We ran PBEsol on Al4AsN3 (space group P3m1) and found that its formation enthalpy is -0.98 eV per atom.

When HgCdSSe (space group Pmm2) is calculated with PET-OMAD-S (machine-learned potential), the formation enthalpy is -0.39 eV per atom.

We ran AM05 on NaPbSb (space group P63mc) and found that its formation enthalpy is -0.17 eV per atom.

We ran PBEsol on the Ta-V-Fe-Co compound Ta2VFeCo2 (space group C2/m) and found that its formation enthalpy is -0.30 eV per atom.

When palladium oxide (PdO2) (space group Pa-3) is calculated with LDA (remark: doubtful: it includes the strain energy of another functional's geometry), the formation enthalpy is -0.21 eV per atom.

When HfTiSe4 (space group C2/c) is calculated with optB88-vdW (remark: doubtful: it includes the strain energy of another functional's geometry), the formation enthalpy is -1.26 eV per atom.

When strontium yttrium scandium oxide (Sr2Y3ScO8) (space group Pmn2_1) is calculated with HSE06, the formation enthalpy is -3.46 eV per atom.

We ran rMS-RPBEl on In4BAs5 (space group R3m) (remark: doubtful: it includes the strain energy of another functional's geometry) and found that its formation enthalpy is 0.02 eV per atom.

When the Nb-Ru-Cu compound Nb2RuCu (space group Cmmm) is calculated with GAM, the formation enthalpy is 0.02 eV per atom.

When the Hf-Ta-V compound Hf3Ta5V4 (space group I4mm) is calculated with PBEsol, the formation enthalpy is 0.10 eV per atom.

When the Mg-La-In compound Mg2La3In (space group Cmmm) is calculated with PBEsol, the formation enthalpy is -0.24 eV per atom.

We ran LDA on K4Pb2S2TeSe (space group Pm) (remark: doubtful: it includes the strain energy of another functional's geometry) and found that its formation enthalpy is -0.88 eV per atom.